Calculated properties

Ag2Al2Se3Te [No. 5], biaxial ε_∥ = -2%, (001) plane
functional: r2SCAN
strain energy: 4.307 meV atom⁻¹
half-trace of the in-plane stress tensor (compression negative): -1.327 GPa